DFT results

r2SCAN gives a Ti_Hf center in m-HfO2 (ground-state configuration in each charge state) (remark: the supercell may bias an open shell's anisotropy; not checked against measurements) a lowest principal value of the elastic dipole (positive if it expands the crystal) (charge -1, Fermi level at the valence band top) of -5.1 eV, a middle principal value of the elastic dipole (positive if it expands the crystal) (charge -1, Fermi level at the valence band top) of -3.0 eV and a highest principal value of the elastic dipole (positive if it expands the crystal) (charge -1, Fermi level at the valence band top) of 1.3 eV.
r2SCAN gives interstitial Pt in 3C-SiC [F-43m] (in the lowest form on its migration path) (remark: not checked against measurements) a lowest principal value of the elastic dipole (positive if it expands the crystal) (charge 0) of 19.8 eV, a middle principal value of the elastic dipole (positive if it expands the crystal) (charge 0) of 26.7 eV and a highest principal value of the elastic dipole (positive if it expands the crystal) (charge 0) of 45.4 eV.
r2SCAN predicts that a Cl_Si center in diamond cubic Si [Fd-3m, #227] (ground-state configuration in each charge state) has a lowest principal value of the elastic dipole (positive if it expands the crystal) (charge +2, Fermi level at the valence band top) of 4.6 eV, a middle principal value of the elastic dipole (positive if it expands the crystal) (charge +2, Fermi level at the valence band top) of 7.6 eV and a highest principal value of the elastic dipole (positive if it expands the crystal) (charge +2, Fermi level at the valence band top) of 8.3 eV.